First-principles data

Calculations on orthorhombic Ga3Al2AsBi4 in Imm2, no. 44 with PBEsol yield a formation energy of 0.02 eV per atom.
Calculations on tetragonal Rb2CdF4 in I4/mmm, no. 139 with PET-MAD-S 1.6 (machine-learned potential) (remark: without LO-TO splitting) yield a highest zone-center phonon frequency of 437 cm⁻¹.
Calculations on trigonal KNaAg2Se2 in P-3m1, no. 164 with PBEsol+D3 (remark: doubtful: the gap is so narrow that the bands may be crossed or inverted) yield a calculated smallest direct gap of 0.019 eV.
Calculations on Mg2Hg2SSe3 in P3m1 with PET-OMAD-S (machine-learned potential) yield a formation energy of -0.71 eV per atom.
With PET-MAD-S 1.6+D3(BJ) (machine-learned potential), we obtain for Ga6PAs5 in P3m1 a formation energy of -0.44 eV per atom.
Calculations on SrPt5 in P6/mmm (+1.2% biaxial strain in the (10-10) plane) with CHGNet 0.3.0 (machine-learned potential) yield an energy relative to the unstrained cell of 2.973 meV/atom and a mean in-plane stress, positive in tension of 2.081 GPa.
Calculations on Ag2Au2SnSb in P4mm with LDA yield a formation energy of -0.07 eV per atom.
With r2SCAN, we obtain for rhombohedral barium hexafluoroplumbate in R-3m, no. 166 a formation energy of -2.95 eV per atom.